Calculated properties

Cd4S3Se (Pmm2)
functional: HSE06
theoretical Eg: 0.71 eV